DFT results

We ran DFT-r2SCAN on the (110) surface of Zr4TiZn [P4/mmm] (6.5 Å film) and found that its ⟨d$_{NN}$⟩ is 2.877 angstrom, its film thickness (nucleus to nucleus) is 4.683 angstrom and its minimum atomic pair distance r$_{min}$ is 2.834 angstrom. When the (101) surface of Ta5Cu4Ge4 [I4/m] (3.4 Å film) is calculated with DFT-r2SCAN, the E$_{vac}$ − E$_{F}$ is 4.3 eV. When Cl5 Ni1 Rb2 [I4mm, no. 107] is calculated with DFT-PBEsol, the G$_{VRH}$ is 6.87 GPa, the VRH-averaged elastic modulus E is 17.73 GPa, the second-order elastic constant C$_{11}$ is 21.82 GPa, the second-order elastic constant C$_{12}$ is 9.05 GPa, the second-order elastic constant C$_{13}$ is 11.25 GPa and the second-order elastic constant C$_{33}$ is 20.17 GPa. When aluminum replacing gallium (Al$_{\mathrm{Ga}}$) in Ga1 S2 [P$\bar{1}$, no. 2] (1 in 12) is calculated with HSE06+D3(BJ), the theoretical widest band gap in the vicinity of the Fermi level is 2.205 eV and the theoretical energy of the lowest unoccupied state relative to the highest occupied state is 2.205 eV. When a (010)-oriented iron pernitride surface [Pnnm, no. 58] (9.1 Å film) is calculated with TM (remark: doubtful: it includes the strain energy of another functional's geometry), the surface energy σ is 1.9 J/m^2. When Ga9 Hf2 Mg1 [P4/mmm, no. 123] is calculated with DFT-r2SCAN, the unit-cell edge length a is 4.059 angstrom and the lattice parameter c is 12.43 angstrom. When Pb1 Se6 Sn5 [C2/m, no. 12] is calculated with DFT-PBEsol, the formation energy from the elements is -0.5 eV per atom. When a (100)-oriented La1 Ni1 P2 V1 surface [I$\bar{4}$m2, no. 119] (5.7 Å film) is calculated with r²SCAN+rVV10, the magnetic moment is 0.4 μ_B/atom. When a (010)-oriented Cd1 H1 Rb2 Sb1 surface [P2$_{1}$/m, no. 11] (4.7 Å film) is calculated with HISS+SOC, the electron affinity χ is 1.2 eV. When a neutral native molybdenum interstitial (Mo$_{\mathrm{i}}$) in Ge3 Mo2 [C2/m, no. 12] (30-atom cell) is calculated with DFT-r2SCAN, the DOS within ~0.4 eV of E$_{F}$ is 0.458 states/eV per atom. When Hf1 Ir1 Pd1 Sc1 [F$\bar{4}$3m, no. 216] is calculated with PET-OMat-S (machine-learned potential), the lowest zone-centre optic mode frequency (negative when imaginary) is 76.22 cm-1. When beryllium diphosphide [P2$_{1}$/c, no. 14] is calculated with HSEsol, the theoretical direct band gap is 1.696 eV. We ran BEEF-vdW on Cd3 Hg2 O6 Zn1 [Cm, no. 8] (remark: doubtful: the cell and its end members may not have kept one structure) and found that its ΔH$_{mix}$ relative to Cd$_{2}$HgO$_{3}$ (R$\bar{3}$m) and Zn$_{2}$HgO$_{3}$ (R$\bar{3}$m) is 17.81 meV per atom. We ran DFT-r2SCAN on a free-standing 2D crystal of Hf2 Pt1 Se10 Sn2 [Cm, no. 8] (1 layer) (remark: doubtful: it includes the strain energy of another functional's geometry) and found that its formation energy from the elements is -0.8 eV per atom. We ran DFT-HSE06 on a neutral carbon-on-nitrogen antisite (C$_{\mathrm{N}}$) (site 1 of 3) in C1 N3 Ta2 V2 [P3m1, no. 156] (32-atom cell) and found that its DOS within ~0.4 eV of E$_{F}$ is 0.397 states/eV per atom. We ran r²SCAN+D3(BJ) on a neutral vacant sulfur site (Va$_{\mathrm{S}}$) (site 3 of 5) in Hf4 S10 Ti1 [P$\bar{3}$m1, no. 164] (45-atom cell) and found that its mean radial shift ⟨Δr⟩ of the defect's first neighbours (negative if inward) is 0.306 angstrom and its largest atomic shift in the host crystal is 0.324 angstrom. We ran r²SCAN+SOC on C1 Hf1 Si1 Zr1 [P4/mmm, no. 123] (remark: doubtful: it includes the strain energy of another functional's geometry) and found that its formation energy from the elements is -0.5 eV per atom. When scandium replacing titanium (Sc$_{\mathrm{Ti}}$) in NiAs-type titanium(II) selenide (1 in 18) is calculated with DFT-r2SCAN, the DOS within ~0.4 eV of E$_{F}$ is 0.691 states/eV per atom. We ran DFT-PBEsol on Au1 Ga1 Y2 [Amm2, no. 38] and found that its DOS within ~0.4 eV of E$_{F}$ is 0.794 states/eV per atom. We ran DFT (LDA) on Sb substituting for Mo in MoVS2Se2 [P-6m2] (1 in 4) and found that its DOS within ~0.4 eV of E$_{F}$ is 0.632 states/eV per atom, its spin polarization near the Fermi level is -9.48 % and its largest single-site spin moment (m$_{max}$) is 0.503 μ_B. When Ir1 La2 Mg4 Rh1 [Amm2, no. 38] is calculated with DFT-HSE06, the theoretical bandgap energy is 0.0 eV. We ran HSE06+D3(BJ) on a neutral S-on-Sn antisite (site 3 of 3) in HfSn3S6Se2 [P3m1] (36-atom cell, from the pure elements) (remark: doubtful: it includes the strain energy of another functional's geometry) and found that its energy of formation is 3.8 eV. When mercury replacing cadmium (Hg$_{\mathrm{Cd}}$) in Cd1 Mg1 P4 Si2 [I$\bar{4}$, no. 82] (1 in 4) is calculated with DFT-r2SCAN, the substitutional energy is 0.7 eV. We ran DFT (LDA) on a (110)-oriented Al3 Ru2 surface [I4/mmm, no. 139] (6.5 Å film) and found that its theoretical bandgap energy is 0.0 eV.